Computed values

formula  system  theory  remark  shortest edge of the pseudocubic cell [Å]  middle edge of the pseudocubic cell [Å]  longest edge of the pseudocubic cell [Å]
Sc-Nb co-doped Pbcn ZrO2 (12.5 cat.% Sc, 12.5 cat.% Nb)  unstressed, disorder represented by a single Zr24Sc4Nb4O64 quasirandom cell  r2SCAN meta-GGA  not checked against measurements  4.944  5.209  5.717